potassium promethium silver sulfide KPm<sub>2</sub>AgS<sub>4</sub> in Cmcm, #63 by r²SCAN+rVV10 => V/N 25 Å³/atom
CrTiSe3 in P21/m by r2SCAN meta-GGA => unsigned quadrupole coupling constant (QCC) of Ti 18.6 MHz, highest-frequency Ti NQR line 3.90 MHz
Sr<sub>2</sub>Fe(PO<sub>4</sub>)<sub>3</sub> in C2/c, #15 by r²SCAN+U => average electron effective mass 25.00 m_0
ZnVP<sub>2</sub>O<sub>7</sub> in P-1, #2 by r²SCAN+SOC => magnetic anisotropy constant K 0.034 MJ/m³, magnetocrystalline anisotropy (MCA) 0.026 meV per magnetic atom